bcc Mo Σ9 (221)[1-10] symmetrical tilt grain boundary containing Cl, replacing Mo, 1.12 solute atoms per nm² by r²SCAN => shortest chlorine-molybdenum distance 2.40 Å, Bader partial charge on the Cl solute -0.93 e, additional expansion perpendicular to the boundary plane vs. the clean boundary -0.02 Å